DFT results

Crystal; Symmetry; System; Theory; Result
orthorhombic CoMnSi; -; ε_biax = +3% in the (001) plane, all other strains zero; optB88-vdW; magnetic moment 1.2 μB/atom
Zn₃Cd₃Se₅Te; P3m1; -; r²SCAN; V/N 27 Å^3/atom
Cd₃BeS₂Se₂; R3m; -; r²SCAN; "C33 118.9 GPa; C44 15.26 GPa; Poisson's ratio ν_H in the Hill approximation 0.363; longitudinal wave velocity of the polycrystalline aggregate 4.152 km s⁻¹; transverse sound velocity v_t of the polycrystalline aggregate 1.925 km s⁻¹; Debye temperature (elastic) 223.3 K"
WCo2Pt; I4/mmm; at 5 GPa; PET-OMat-S (machine-learned potential); V/N 13 Å^3/atom